DFT results

Q: What does PW6B95-D3(BJ)//ωB97X-D3(BJ) give for the product complex of the gas-phase protolysis Rh(acac)3 + HI → Rh(acac)2I + Hacac (singlet; Hacac: acetylacetone (enol), acac: acetylacetonate) (remark: not checked against measurements)?
A: The ΔH(298 K) relative to separated reactants is -60.8 kJ mol⁻¹.

Task: estimate the PW6B95-D3(BJ)//ωB97X-D3(BJ) result for the product complex of the gas-phase reaction MoO2Br2 + SiH(NH2)3 → MoH(O)2Br + SiBr(NH2)3 (singlet; second reactant: a molecular model of a hydride on nitride; surface modeled: silicon nitride) (remark: not checked against measurements).
Answer: ΔH(298 K) relative to separated reactants -79.9 kJ mol⁻¹

Q: What does PBE0-D3(BJ)//ωB97X-D3(BJ) give for the product complex of the gas-phase protolysis NiCp2 + CH3OH → Ni(CH3O)Cp + CpH (triplet) (remark: not checked against measurements)?
A: The ΔH(298 K) relative to separated reactants is 59.0 kJ mol⁻¹.

Q: What does PBE0-D3(BJ)//ωB97X-D3(BJ) give for the entrance-channel complex of the gas-phase MoCl<sub>4</sub> + HCOOH → Mo(HCOO)Cl<sub>3</sub> + HCl protolysis (triplet) (remark: not checked against measurements)?
A: The ΔH(298 K) relative to separated reactants is -65.7 kJ mol⁻¹.

Task: estimate the ωB97M-V//ωB97X-D3(BJ) result for an intermediate of the gas-phase oxidative addition Ir(EtCp) + CH4 → IrH(EtCp)(CH3) (triplet, with both the old and the new bonds) (remark: not checked against measurements; strong spin-orbit coupling is left out).
Answer: ΔH(298 K) relative to separated reactants -75.4 kJ mol⁻¹

Q: What does PW6B95-D3(BJ)//ωB97X-D3(BJ) give for the product complex of the gas-phase ligand exchange WF6 + AlCl3 → WClF5 + AlCl2F (singlet) (remark: not checked against measurements)?
A: The ΔH(298 K) relative to separated reactants is -54.4 kJ mol⁻¹.

Q: What does PBE0-D3(BJ)//ωB97X-D3(BJ) give for the reactant complex of the gas-phase reaction Al(CH3CH(CH3)O)(CH3)2 + cyclo[NHSiH2NHSiH2] → Al(NHSiH2NHSiH2CH3)(CH3CH(CH3)O)(CH3) (singlet; second reactant: a molecular model of a silazane ring of two Si; surface modeled: silicon nitride) (remark: not checked against measurements; a structure keeps a stray imaginary mode)?
A: The ΔH(298 K) relative to separated reactants is -94.0 kJ mol⁻¹.

Q: What does PW6B95-D3(BJ)//ωB97X-D3(BJ) give for the prereaction complex for the ligand exchange GeCl<sub>4</sub>(g) + Al(C<sub>2</sub>H<sub>5</sub>)<sub>3</sub>(g) → GeCl<sub>3</sub>CH<sub>2</sub>CH<sub>3</sub>(g) + Al(C<sub>2</sub>H<sub>5</sub>)<sub>2</sub>Cl(g) (singlet) (remark: not checked against measurements)?
A: The ΔH(298 K) relative to separated reactants is -27.8 kJ mol⁻¹.

Q: What does ωB97M-V//ωB97X-D3(BJ) give for an intermediate of the gas-phase ligand exchange MoCp(CO)2(NO) + AlCl3 → MoCl(CO)2(NO) + AlCpCl2 (singlet, with both the old and the new bonds) (remark: not checked against measurements)?
A: The ΔH(298 K) relative to separated reactants is -26.4 kJ mol⁻¹.

Task: estimate the ωB97M-V//ωB97X-D3(BJ) result for the product complex of the gas-phase protolysis Ir(acac)(CO)2 + HCl → IrCl(CO)2 + Hacac (singlet; Hacac: acetylacetone (enol), acac: acetylacetonate) (remark: not checked against measurements).
Answer: ΔH(298 K) relative to separated reactants -42.6 kJ mol⁻¹

Q: What does ωB97M-V//ωB97X-D3(BJ) give for the gas-phase reactant complex for MoOF<sub>4</sub> + SiH(NH<sub>2</sub>)<sub>3</sub> → MoH(OSi(NH<sub>2</sub>)<sub>3</sub>)F<sub>4</sub> (singlet; second reactant: a molecular model of a hydride on nitride; surface modeled: silicon nitride) (remark: not checked against measurements)?
A: The ΔH(298 K) relative to separated reactants is -58.9 kJ mol⁻¹.

Task: estimate the PBE0-D3(BJ)//ωB97X-D3(BJ) result for the exit-channel complex of the gas-phase TiI₄ + CH₃ → TiI₃ + CH₃I abstraction (doublet) (remark: not checked against measurements).
Answer: ΔH(298 K) relative to separated reactants -74.7 kJ mol⁻¹

Task: estimate the r²SCAN-D4//ωB97X-D3(BJ) result for the reactant complex of the gas-phase oxidative addition RhCp(CO) + H2O → RhHCp(OH)(CO) (singlet) (remark: not checked against measurements).
Answer: ΔH(298 K) relative to separated reactants -79.1 kJ mol⁻¹

Q: What does r²SCAN-D4//ωB97X-D3(BJ) give for the reactant complex of the gas-phase reaction SiCl3(CH2CH2CH3) + Si(OH)2(OSiH3)2 → Si(OH)(OSiH3)2(OSiCl2(CH2CH2CH3)) + HCl (singlet; second reactant: a molecular model of a geminal silanol; surface modeled: silica) (remark: not checked against measurements)?
A: The ΔH(298 K) relative to separated reactants is -21.7 kJ mol⁻¹.

Q: What does ωB97M-V//ωB97X-D3(BJ) give for an intermediate formed en route from PtCl₂(CO)₂ and Si₂H₆ to Pt(SiH₃)Cl(CO)₂ and SiH₃Cl in the gas phase (singlet, whose only reacting bonds are the old Pt-Cl and the new Pt-Si) (remark: not checked against measurements)?
A: The ΔH(298 K) relative to separated reactants is -38.1 kJ mol⁻¹.

Task: estimate the r²SCAN-D4//ωB97X-D3(BJ) result for the product complex of the gas-phase ligand exchange Ti(N(CH3)2)4 + Al(CH3)3 → Ti(N(CH3)2)3(CH3) + Al(N(CH3)2)(CH3)2 (singlet) (remark: not checked against measurements).
Answer: ΔH(298 K) relative to separated reactants -107.2 kJ mol⁻¹

Q: What does ωB97M-V//ωB97X-D3(BJ) give for the product complex of the gas-phase protolysis Ru(EtCp)(dmpd) + HCl → Ru(EtCp)Cl + Hdmpd (singlet; Hdmpd: 2,4-dimethyl-1,3-pentadiene, dmpd: 2,4-dimethylpentadienyl) (remark: not checked against measurements)?
A: The ΔH(298 K) relative to separated reactants is -63.1 kJ mol⁻¹.

Task: estimate the PBE0-D3(BJ)//ωB97X-D3(BJ) result for the reactant complex of the gas-phase abstraction Ru(cymene)(chd) + H → Ru(cyclo[C(CH(CH2)(CH3))CHCHC(CH3)CHCH])(chd) + H2 (doublet; chd: 1,3-cyclohexadiene, cymene: p-cymene) (remark: not checked against measurements).
Answer: ΔH(298 K) relative to separated reactants -76.8 kJ mol⁻¹

Task: estimate the r²SCAN-D4//ωB97X-D3(BJ) result for the product complex of the gas-phase reaction Hf(CH3)2Cp2 + SiH(OSiH3)3 → Hf(Si(OSiH3)3)(CH3)2Cp + CpH (singlet; second reactant: a molecular model of a hydride; surface modeled: silica) (remark: not checked against measurements).
Answer: ΔH(298 K) relative to separated reactants 184.6 kJ mol⁻¹

Q: What does PW6B95-D3(BJ)//ωB97X-D3(BJ) give for the entrance-channel complex of the gas-phase ZrCl<sub>4</sub> + H<sub>2</sub>O<sub>2</sub> → Zr(OOH)Cl<sub>3</sub> + HCl protolysis (singlet) (remark: not checked against measurements)?
A: The ΔH(298 K) relative to separated reactants is -54.6 kJ mol⁻¹.

Task: estimate the PBE0-D3(BJ)//ωB97X-D3(BJ) (ωB97X-V for some structures) result for the product complex (PC) for the ligand exchange RuF₅(g) + Zn(C₂H₅)₂(g) → Ru(C₂H₅)F₄(g) + Zn(C₂H₅)F(g) (quartet) (remark: not checked against measurements; spin-contaminated).
Answer: ΔH(298 K) relative to separated reactants -291.8 kJ mol⁻¹

Q: What does PW6B95-D3(BJ)//ωB97X-D3(BJ) give for the product complex of the gas-phase reaction Si(CH3)3(OCH3) + Si(OH)3(Si(OH)3) → Si(CH3)3(Si(OH)3) + Si(OH)3(OCH3) (singlet; second reactant: a molecular model of an oxygen vacancy, which is an Si-Si bond; surface modeled: silica) (remark: not checked against measurements)?
A: The ΔH(298 K) relative to separated reactants is -63.6 kJ mol⁻¹.

Q: What does PW6B95-D3(BJ)//ωB97X-D3(BJ) give for the product complex of the gas-phase protolysis Ni(CH2CHCH2)Cp + HCl → NiCpCl + CH3CHCH2 (singlet) (remark: not checked against measurements)?
A: The ΔH(298 K) relative to separated reactants is -93.3 kJ mol⁻¹.

Q: What does PBE0-D3(BJ)//ωB97X-D3(BJ) give for the prereaction complex for the ligand exchange IrH(CO)₄(g) + AlCl₃(g) → IrCl(CO)₄(g) + AlHCl₂(g) (singlet) (remark: not checked against measurements)?
A: The ΔH(298 K) relative to separated reactants is -67.3 kJ mol⁻¹.

Q: What does ωB97M-V//ωB97X-D3(BJ) give for the entrance-channel complex of the gas-phase RhCl(CO)<sub>2</sub> + CH<sub>3</sub>OH → Rh(CH<sub>3</sub>O)(CO)<sub>2</sub> + HCl protolysis (singlet) (remark: not checked against measurements)?
A: The ΔH(298 K) relative to separated reactants is -118.3 kJ mol⁻¹.

Task: estimate the PW6B95-D3(BJ)//ωB97X-D3(BJ) result for the pre-abstraction complex for RuOF<sub>4</sub> + SiCl<sub>3</sub> → RuOF<sub>3</sub> + SiCl<sub>3</sub>F (gas phase) (doublet) (remark: not checked against measurements).
Answer: ΔH(298 K) relative to separated reactants -15.6 kJ mol⁻¹

Task: estimate the r²SCAN-D4//ωB97X-D3(BJ) result for the reactant complex of the gas-phase oxidative addition Rh(C2H4)(acac) + SiH2Cl2 → RhH(SiHCl2)(C2H4)(acac) (singlet; acac: acetylacetonate) (remark: not checked against measurements).
Answer: ΔH(298 K) relative to separated reactants -83.3 kJ mol⁻¹

Q: What does ωB97M-V//ωB97X-D3(BJ) give for the product complex of the gas-phase ligand exchange SnCl4 + AlI3 → SnCl3I + AlClI2 (singlet) (remark: not checked against measurements)?
A: The ΔH(298 K) relative to separated reactants is -75.4 kJ mol⁻¹.

Task: estimate the PW6B95-D3(BJ)//ωB97X-D3(BJ) result for the product complex of the vapor-phase ligand redistribution TaI<sub>5</sub> + AlH<sub>3</sub> → TaHI<sub>4</sub> + AlH<sub>2</sub>I (singlet) (remark: not checked against measurements).
Answer: ΔH(298 K) relative to separated reactants -177.9 kJ mol⁻¹

Q: What does r²SCAN-D4//ωB97X-D3(BJ) give for the reactant complex of the gas-phase reaction Mo(cyclo[CH2CHCHCHCHCHCH])(CO)2 + HOSiH2OSiH2OH → MoH(cyclo[CH2CHCHCHCHCHCH])(OSiH2OSiH2OH)(CO)2 (singlet; second reactant: a molecular model of a pair of neighbouring silanols; surface modeled: silica) (remark: not checked against measurements)?
A: The ΔH(298 K) relative to separated reactants is -115.4 kJ mol⁻¹.

Q: What does r²SCAN-D4//ωB97X-D3(BJ) give for the gas-phase adduct of IrCl₃ with CH₃OH preceding protonolysis to Ir(CH₃O)Cl₂ and HCl (triplet) (remark: not checked against measurements; strong spin-orbit coupling is left out)?
A: The ΔH(298 K) relative to separated reactants is -116.8 kJ mol⁻¹.

Q: What does PBE0-D3(BJ)//ωB97X-D3(BJ) give for the complex of SiCl<sub>3</sub> with NH<sub>3</sub> produced in the gas-phase abstraction reaction between SiHCl<sub>3</sub> and NH<sub>2</sub> (doublet) (remark: not checked against measurements)?
A: The ΔH(298 K) relative to separated reactants is -106.7 kJ mol⁻¹.